DFT results

the reaction Ni(CH2CHCH2)(Cp)* → Ni(CH2CHCH)(Cp)* + H* on Ni-terminated δ-Ni2Si(100) (axes b < a < c) precovered with 2.9 N(CH3)2 per nm² (surface cell area 1.05 nm²) was studied in rev-vdW-DF2 (remark: the surface itself rearranges; the layer rearranges into a higher form than its reference, and a lower one may exist), where its C-H bond length in the transition state (breaking bond) equals 1.92 Å, its imaginary frequency of the transition state (magnitude, rigid slab) equals 508 1/cm, its net adsorbate charge at the transition state from Bader analysis equals -0.72 e and its ZPE correction to Ea,fwd equals -0.12 eV.
the reaction CHCHCCHCCH* + O* → CHCCHCCHC* + OH* on Rh(100) was studied in rev-vdW-DF2, where its C-H bond length in the transition state (breaking bond) equals 1.36 Å, its dTS(H-O), forming bond equals 1.24 Å, its imaginary frequency of the transition state (magnitude, rigid slab) equals 1429 1/cm, its net adsorbate charge at the transition state from Bader analysis equals -1.31 e and its ZPE correction to Ea,fwd equals -0.10 eV.